Calculated properties

Formula, Symmetry, System, Functional, Remark, Result
ferroelectric orthorhombic HfO2, -, "F(O)–N(O), charge state -1, total spin 1/2, O sites with CN = 3 (avg. O–Hf 2.10 Å) and CN = 4 (avg. 2.18 Å), point group ≈ C1", DD-PBE0 on HSE06 geometries, this charge is never the stable one; the electron may be partly the host's own, total net spin on fluorine atoms 0.01 electrons; total net spin on hafnium atoms 0.64 electrons; total net spin on nitrogen atoms 0.00 electrons; total net spin on oxygen atoms 0.35 electrons
A-La2O3, -, "F(O)–Ge(La), net charge -1, electron spin 1/2, host O site with 4 bonds to La averaging 2.39 Å, symmetry close to C1", r²SCAN on HSE06 geometries, this charge is never the stable one, total net spin on fluorine atoms 0.01 electrons; total net spin on germanium atoms 0.48 electrons; total net spin on lanthanum atoms 0.17 electrons; total net spin on oxygen atoms 0.35 electrons
HfZrO4, #7, "F(O)–F(O), polar orthorhombic phase, Hf and Zr in alternating (001) planes, charge state +1, S = 1/2, at the O site with 1 Hf and 2 Zr neighbours (mean 2.11 Å) and the O site with 2 Hf and 1 Zr neighbours (mean 2.11 Å), approximate C1 symmetry", r²SCAN on HSE06 geometries, this charge is never the stable one, total net spin on fluorine atoms 0.03 electrons; total net spin on hafnium atoms 0.11 electrons; total net spin on oxygen atoms 0.26 electrons; total net spin on zirconium atoms 0.59 electrons
quartz-type GeO2, -, "F(O)–Y(Ge), charge state +1, total spin 1/2, approximate point group C1", DD-PBE0 on HSE06 geometries, -, total net spin on fluorine atoms 0.00 electrons; total net spin on germanium atoms -0.01 electrons; total net spin on oxygen atoms 1.01 electrons; total net spin on yttrium atoms -0.01 electrons
monoclinic ZrO2, P21/c, "F on O's site next to Nb on Zr's site, charge +1, spin 1/2, on the O site with 3 Zr at a mean 2.09 Å, about C1 symmetry", DD-PBE0 on HSE06 geometries, -, total net spin on fluorine atoms 0.03 electrons; total net spin on niobium atoms 0.78 electrons; total net spin on oxygen atoms 0.16 electrons; total net spin on zirconium atoms 0.03 electrons
bixbyite In2O3, #206, "Zn(In)–F(i), net charge -1, electron spin 1/2, host In site with 6 bonds to O averaging 2.18 Å, symmetry close to C1", DD-PBE0 on HSE06 geometries, -, total net spin on fluorine atoms 0.05 electrons; total net spin on indium atoms -0.01 electrons; total net spin on oxygen atoms 0.96 electrons; total net spin on zinc atoms 0.00 electrons
Si2N2O, Cmc21, "F on O's site next to P on Si's site, charge +1, spin 1/2, about C1 symmetry", r²SCAN on HSE06 geometries, -, total net spin on fluorine atoms 0.00 electrons; total net spin on nitrogen atoms 0.39 electrons; total net spin on oxygen atoms 0.06 electrons; total net spin on phosphorus atoms 0.53 electrons; total net spin on silicon atoms 0.02 electrons